{"formula": "VHf2C3", "sg": "No. 139", "case": "(110) slab, thickness t = 4.5 Å", "xc": "PBEsol+DMFT", "calculated energy gap [eV]": 0.0}
{"formula": "TiAgAl2", "sg": "I-4m2", "xc": "DFT-r2SCAN", "calculated energy gap [eV]": 0.0}
{"formula": "Mo5WTa6", "sg": "No. 71", "case": "(001) slab, thickness t = 20.3 Å", "xc": "DFT-PBEsol", "calculated energy gap [eV]": 0.0}
{"formula": "CdPbAsP", "sg": "Cc", "case": "(010) surface, 4.3 Å film", "xc": "WC", "calculated energy gap [eV]": 0.9}
{"formula": "Co4FeGe", "sg": "No. 12", "case": "(100) slab, thickness t = 14.9 Å", "xc": "DFT-PBEsol", "calculated energy gap [eV]": 0.0}
{"formula": "MgCaF4", "case": "(001) film, slab thickness of about 8 Å, surface indexed in the ordered cell", "xc": "HSEsol", "calculated energy gap [eV]": 8.0}
{"formula": "GaAuPd2Sc4", "sg": "No. 166", "case": "(10-10) slab, thickness t = 5.4 Å", "xc": "MS1", "calculated energy gap [eV]": 0.0}
{"formula": "NbW4Mo5", "sg": "P4/mmm", "case": "(101) surface, 9.3 Å film", "xc": "DFT-r2SCAN", "calculated energy gap [eV]": 0.0}